DFT results

At the r2SCAN meta-GGA level, NbMo2 (space group I4/mmm) shows a theoretical bandgap energy of 0.0 eV. At the r2SCAN+rVV10 level, NaBaYBr$_6$ (space group P-31c) shows an electron effective mass m$_n$* (density of states) of 6.1 mₑ, an effective conduction band density of states (300 K) of 3.7e+20 per cm³, an energy separation between the two lowest conduction bands of 0.00 eV, an effective mass of a hole (m*$_h$) of 4.4 mₑ, a hole DOS effective mass of 9.8 mₑ and a valence-band effective DOS at room temperature of 7.6e+20 per cm³. At the r2SCAN meta-GGA level, SrGaAsO (space group P6$_3$mc) shows a bulk modulus B of 65 GPa. According to r2SCAN+SOC, ordered Rb$_{0.5}$K$_{1.5}$O (space group P-4m2) has a valence-band spin splitting of 0.00 meV and a spin splitting Δ$_{CB}$ of 0.00 meV. According to r2SCAN+rVV10, C$_{12}$H$_{32}$O$_{22}$Yb$_2$ (space group P-1) has an elastic stiffness C11 of 40.9 GPa, an elastic stiffness C12 of 23.3 GPa, an elastic stiffness C13 of 14.3 GPa, an elastic stiffness C22 of 32.3 GPa, an elastic stiffness C23 of 21.1 GPa and an elastic stiffness C33 of 40.9 GPa. At the r2SCAN meta-GGA level, Bi$_2$GaTaO$_7$ (space group Imma) shows an E(VB) − E(VB−1) of 0.00 eV. At the r2SCAN+rVV10 level, 1T'-TaTe$_2$ (space group C2/m) shows an elastic stiffness C11 of 48.6 GPa, an elastic stiffness C12 of 26.3 GPa, an elastic stiffness C13 of 23.4 GPa, an elastic stiffness C22 of 105 GPa, an elastic stiffness C23 of 22.2 GPa and an elastic stiffness C33 of 111 GPa. According to r2SCAN meta-GGA, ordered Ni$_3$Ga$_{1.5}$Al$_{0.5}$ (space group P2$_1$/m) has an ω$_p$ of 4.46 eV, a root-mean-square Fermi velocity of 3.77 ×10⁵ m/s, a ρ·λ of 10.4 ×10⁻¹⁶ Ω m², a minimum plasma energy ħω_p of 3.62 eV, a maximum plasma energy ħω_p of 5.42 eV and a product of bulk resistivity and mean free path (ρ$_{0λ}$) along the optimal axis of 7.51 ×10⁻¹⁶ Ω m². At the r2SCAN+rVV10 level, La2YP3 (space group I4/mmm) shows a DOS at the Fermi level of 0.038 per eV per atom. According to r2SCAN meta-GGA, CsHgBe₂F₈ (space group C2/m, #12) has a mean atomic volume of 16 Å3/atom. At the r2SCAN+rVV10 level, LaAuSnTe3 (space group P21/m) shows an electric field gradient (EFG) V$_{zz}$ at lanthanum nuclei of -4.87 ×10²¹ V/m², a η$_Q$(La) of 0.25, a La quadrupolar coupling magnitude of 24.3 MHz, a maximum lanthanum nuclear quadrupole resonance (NQR) frequency of 5.17 MHz, an electric field gradient (EFG) V$_{zz}$ at tin nuclei of -6.18 ×10²¹ V/m² and a η$_Q$(Sn) of 0.33. According to r2SCAN meta-GGA, Cs₂CeCu₃F₁₂ (space group R-3m, #166) has an energy above the hull (EAH) of 19 meV/atom, an atomisation energy per atom of 4.26 eV atom⁻¹ and a density ρ of 4.45 g cm⁻³. At the r2SCAN+rVV10 level, LiGdPo$_2$ (space group R-3m) shows a net spin moment of 0.0 μB/atom. According to r2SCAN meta-GGA, La$_5$RhSn$_2$ (space group Pbam) has a net spin moment of 0.0 μB/atom. At the r2SCAN meta-GGA level, Y$_2$PdCu$_3$ (space group Pmm2) shows a L* value of 78, a redness (a*) of 13, a color parameter b* of 5 and a CIE 1976 a,b chroma of 14. At the HSE06 hybrid DFT level, MgMnV4O12 (space group C2) shows a theoretical min. direct gap of 2.87 eV.